DFT results

compound; case; functional; remark; (+2/+1) charge transition level above the VBM of amorphous HfO2 [eV]; (+1/0) charge transition level above the VBM of amorphous HfO2 [eV]
near-interfacial V_O defect with one N atom added, a-HfO2 on a-SiO2; 1.2 Å into the a-HfO2 from interface 1; TASK; "one site in one model; a metastable level in HSE06; includes a wider rearrangement of the stack; the same calculation in HSE06 missed its lab check"; 1.92; 1.00